- CoPt₄Zn [P4/mmm, no. 123]: AM05 density of states within about 0.4 eV of the Fermi level 0.824 states/eV per atom, spin polarisation near the Fermi level -30.74 %, largest spin moment on one atom 1.997 μB
- ordered Si₁.₅Sn₀.₂₅Ge₀.₂₅C [Cm, no. 8]: optPBE-vdW density of states within about 0.4 eV of the Fermi level 0.105 states/eV per atom, energy of mixing from Si3C2Sn and Si3C2Ge in the P3m1 structure 2.678 meV/atom
- Au₂CuSbSe₄ [I-42m, no. 121]: PBEsol+D3 density of states within about 0.4 eV of the Fermi level 0.489 states/eV per atom
- Zr4S2Se5Te [P3m1]: BEEF-vdW density of states within about 0.4 eV of the Fermi level 0.238 states/eV per atom
- Ca₃Cd₆BiSb₂ [C2/m, no. 12]: PBEsol (remark: doubtful) density of states within about 0.4 eV of the Fermi level 0.350 states/eV per atom
- La₆As₂SbBi₃ [C2/m, no. 12], at 3 GPa: PBEsol density of states within about 0.4 eV of the Fermi level 0.244 states/eV per atom
- Ti₂W₄CN₅ [P3m1, no. 156]: rev-vdW-DF2 density of states within about 0.4 eV of the Fermi level 0.437 states/eV per atom
- ordered Sr₀.₅Ca₁.₅Ag₃Al [R3m, no. 160]: r²SCAN+SOC density of states within about 0.4 eV of the Fermi level 0.479 states/eV per atom
- HfCuGa [P-6m2, no. 187], on the lattice of HfAuGa: HSE06 (remark: doubtful: it relaxed to a cell whose proportions differ from the given one's by over 8%) density of states within about 0.4 eV of the Fermi level 0.298 states/eV per atom, highest zone-centre vibration of the computed cell 195.6 cm⁻¹
- Mo₂WB₆ [R-3m, no. 166]: HSE06 density of states within about 0.4 eV of the Fermi level 0.295 states/eV per atom, shear modulus (Hill average) 158.2 GPa, Young's modulus (Hill average) 407.9 GPa, Poisson's ratio (Hill average) 0.289, longitudinal speed of sound in a polycrystal 7.542 km/s, transverse speed of sound in a polycrystal 4.108 km/s
- ordered K₀.₅Rb₀.₅F₂ [Cmmm, no. 65]: r²SCAN+D3(BJ)-ATM (remark: doubtful: the average over energy may be far from the value at the Fermi level itself, and can even change the other way) density of states within about 0.4 eV of the Fermi level 0.876 states/eV per atom
- CaCuO2 [Cmmm]: MS-B86bl density of states within about 0.4 eV of the Fermi level 0.174 states/eV per atom
- W5MoN6 [P3m1]: HSE06 density of states within about 0.4 eV of the Fermi level 0.545 states/eV per atom
- Ti4Co2Al3Ga3 [I4/mmm]: r2SCAN density of states within about 0.4 eV of the Fermi level 0.624 states/eV per atom, spin polarisation near the Fermi level -4.58 %, highest zone-centre vibration of the computed cell 346.9 cm⁻¹, largest spin moment on one atom 0.705 μB, energy of mixing from Ti2CoAl3 and Ti2CoGa3 in the P4/mmm structure -6.990 meV/atom
- FePd3 [R-3m]: WC density of states within about 0.4 eV of the Fermi level 1.033 states/eV per atom, spin polarisation near the Fermi level -51.82 %, largest spin moment on one atom 3.314 μB [lab value: FePd3 (Cu3Au type, Pm-3m): ordered moment = 2.7 μB (for Fe)]
- HfNb5Au2 [P-4m2]: r²SCAN+rVV10 density of states within about 0.4 eV of the Fermi level 0.977 states/eV per atom, energy of mixing from Nb3Au and Hf3Au in the Pm-3n structure -16.48 meV/atom
- AlB2-type WB2 [P6/mmm]: HISS density of states within about 0.4 eV of the Fermi level 0.344 states/eV per atom
- NiPtAl₄ [P4/mmm, no. 123]: HSE06 density of states within about 0.4 eV of the Fermi level 0.343 states/eV per atom, energy of mixing from PtAl2 and NiAl2 in the Fm-3m structure 6.626 meV/atom
- CuMg₃Zn₂ [Amm2, no. 38]: SOGGA density of states within about 0.4 eV of the Fermi level 0.313 states/eV per atom
- L10 IrMn: PBEsol+SOC density of states within about 0.4 eV of the Fermi level 1.084 states/eV per atom, largest spin moment on one atom 2.573 μB, largest orbital moment on one atom, in size 0.084 μB
- LaAu2Si2 [Fmmm]: PBEsol density of states within about 0.4 eV of the Fermi level 0.267 states/eV per atom, highest zone-centre vibration of the computed cell 420.6 cm⁻¹
- Ru₄NiPd₃P₄ [P-43m, no. 215]: PBEsol (remark: doubtful) density of states within about 0.4 eV of the Fermi level 0.509 states/eV per atom
- Ir₄Ni [I4/m, no. 87]: r2SCAN density of states within about 0.4 eV of the Fermi level 1.132 states/eV per atom
- Ta₄NbMo [Amm2, no. 38]: r²SCAN+SOC density of states within about 0.4 eV of the Fermi level 1.133 states/eV per atom, energy of mixing from Nb5Mo and Ta5Mo in the Cmmm structure -9.282 meV/atom